- O interstitial in a TiN(001)/amorphous HfO₂/TiN(001) stack, within the electrode, d = 3.2 Å from interface 1, 8.6×10¹³ cm^-2: DFT-HSE06 (remark: one site in one model; only its sign was checked against measurements) ΔSBH for electrons (positive = increase in effective work function) -0.01 eV
- WS₂ (tungsten disulphide), S PKA, 2H polytype, bonded to 3 W, 150-atom cell at 0 K, at r2SCAN+rVV10's lattice, kicked about 3° off the line of one of its bonds, towards that neighbour, 3° from pointing at a bonded neighbour, 47° from the c axis, on a line that passes 0.1 Å from the W atom 2.4 Å ahead, one trajectory after a recoil of 17.2 eV: r2SCAN molecular dynamics kinetic energy of the primary knock-on atom at 4.48 fs 14.72 eV, kinetic energy of the primary knock-on atom at 5.68 fs 12.77 eV, kinetic energy of the primary knock-on atom at 8.42 fs 6.04 eV, kinetic energy of the primary knock-on atom at 11.9 fs 0.04 eV, kinetic energy of the primary knock-on atom at 17.38 fs 6.90 eV, kinetic energy of the primary knock-on atom at 26.62 fs 9.47 eV
- low-density amorphous InGaZnO₄ (5.53 g/cm³), O atom (neighbours Ga at 1.90 Å (which has 4 O), Zn at 1.96 Å (5 O), In at 2.07 Å (4 O); 2.66 Å from the defect) at an O vacancy (charge 0; the missing O was bonded to 4 In; nearest metals In at 2.0 Å, In at 2.1 Å, In at 2.5 Å, In at 2.5 Å and Ga at 3.5 Å): DFT-r2SCAN (remark: not checked against measurements; a learned potential made the glass; with the core hole its sign may differ) initial-state O 1s binding energy relative to the average for oxygen in the defect-free film 0.53 eV, initial-state chemical shift of the O 1s XPS binding energy from the same atom's defect-free value 0.49 eV
- Mo(111) surface reaction cyclo[CH₂CH₂CHCHCH]* → HCp* + H* (HCp = cyclopentadiene): optB88-vdW//rev-vdW-DF2 (remark: not checked against measurements) reaction energy with each species adsorbed separately -0.32 eV
- amorphous Ga2O3, O atom (bonded to 4 Ga; to 3 Ga without the defect; 3.76 Å from the defect) at interstitial H (charge -1; as a hydroxyl; nearest metals Ga at 2.2 Å, Ga at 2.7 Å, Ga at 3.0 Å, Ga at 3.2 Å and Ga at 3.3 Å): LAK on r2SCAN geometries (remark: such values missed their lab check; a learned potential made the glass; metals trap two of the electrons, and in HSE06 such forms are almost never as stable as charge +1; includes a lasting rearrangement of the glass) ¹⁷O C_Q -3.74 MHz
- interstitial O at the asymmetric 53-degree grain boundary (12 -10 -2 3)/(-4 -6 10 13) in hcp Ru, site 100 of 161, sorted from most to least stable with an ML potential, 0.77 solute atoms nm⁻²: DFT-PBEsol (remark: not checked against measurements) energy change on moving the solute from its most stable site in bulk Ru to this site (negative if bound) -0.76 eV
- Cu_6/GaN(101̄0) (clean surface), most stable 3D or vertical isomer: r2SCAN+rVV10 d_min(Cu-Cu) in the cluster 2.32 Å, nearest-neighbour distance to surface N 1.90 Å, net Bader charge of the cluster 0.65 e, cluster net spin magnetic moment from Hirshfeld analysis 0.0 μB, E_adh (vs. isolated cluster at its as-adsorbed geometry, positive if bound) 9.06 eV
- SiH₂Br adsorbed on Si-terminated t-MoSi₂(112): rev-vdW-DF2 (remark: this method missed its lab check; some starts fell apart, so it may be short-lived) energy of formation from SiH₄(g), HBr(g) and H₂(g) -1.70 eV